{"compound": "ordered Hg0.5Cd0.5Te", "space_group": "#65", "method": "r2SCAN+rVV10", "formation energy per atom [eV atom⁻¹]": -0.28}
{"compound": "SnGe", "space_group": "F-43m", "system": "(110) surface", "method": "r²SCAN", "γ_surf [J/m^2]": 0.85}
{"compound": "Co6C9Te8", "space_group": "#164", "system": "(0001) face", "method": "r²SCAN", "γ_surf [J/m^2]": 0.04}
{"compound": "Li2Y2MgHfZr2N7", "space_group": "R3m", "method": "r²SCAN", "mean atomic volume [Å³/atom]": 11.8}
{"compound": "Cu3In7", "space_group": "#229", "method": "r²SCAN", "incompressibility [GPa]": 65}
{"compound": "LiTiCoSi", "space_group": "#216", "method": "r²SCAN", "incompressibility [GPa]": 163}
{"compound": "trithorium tetraphosphide", "space_group": "#220", "system": "temperature: 600, bands: hse06, carriers: electrons, doping: 19", "method": "perturbation theory (r2SCAN)", "high-frequency dielectric constant ε∞ used in the AMSET calculation": 18.7}
{"compound": "Ca4CrIrV2O12", "space_group": "#2", "method": "r2SCAN+U, with HSE06's ε∞", "static dielectric constant κ": 52.3}
{"compound": "Y5ZnSb4", "space_group": "#87", "system": "gap: HSE06, wavelength: 365, period: 100, width: 30, height: 150", "method": "r2SCAN, with independent particles", "film RI at 365 nm": 2.63, "Im(ñ) of the film at 365 nm": 1.87}
{"compound": "ordered RbSn0.5Si0.5Te2", "space_group": "#14", "method": "r2SCAN+rVV10", "magnetization M [Bohr magnetons per atom]": 0.00}
{"compound": "Zn8Si18O41(BO3)2", "space_group": "C2", "system": "(310) surface", "method": "r²SCAN", "remark": "may be polar", "γ_surf [J/m^2]": 1.50}
{"compound": "Hf2B3", "space_group": "Cmcm", "system": "(010) surface", "method": "r2SCAN+rVV10", "work function Φ [eV]": 4.08}
{"compound": "B4CN2", "space_group": "I41/amd", "method": "PBEsol", "incompressibility [GPa]": 319}
{"compound": "Ag2ZnGeTe4", "space_group": "#82", "system": "temperature: 600, bands: hse06, carriers: electrons, doping: 19", "method": "strained cells' levels (r2SCAN, without spin-orbit coupling)", "electron deformation potential [eV]": 4.7}
{"compound": "Sc3Se2S2", "space_group": "#12", "method": "r2SCAN+rVV10, from the Fermi surface", "average Drude plasma frequency [eV]": 3.16}
{"compound": "SnS2", "space_group": "Fd-3m", "method": "derived from AMSET without the carriers' screening of phonons (r2SCAN's bands fitted to HSE06's, with spin-orbit coupling), and from the phonons' Boltzmann equation (r2SCAN)", "dimensionless figure of merit at 900 K, optimized over hole concentration, with the phonon thermal conductivity scaled from 300 K": 0.6}